I substituting for Te (next to 1 Cd, 1 Hg and 2 Mg) in Mg2CdHgTe4 [Amm2] (site fraction 1/16) was studied in DFT-PBEsol, where its computed largest spacing between adjacent energy levels near the Fermi level equals 0.858 eV and its computed highest occupied to lowest unoccupied eigenvalue gap equals 0.000 eV. alpha-dimagnesium tricarbide was studied in r²SCAN+D3(BJ)-ATM, where its computed largest spacing between adjacent energy levels near the Fermi level equals 1.980 eV and its computed highest occupied to lowest unoccupied eigenvalue gap equals 1.980 eV.